Within DFT-r2SCAN, the Σ35 (513)[11-2] symmetric tilt grain boundary in bcc Ta (remark: may depend on the cell's size) is found to have a d$_{min}$(Ta-Ta) of 2.60 angstrom.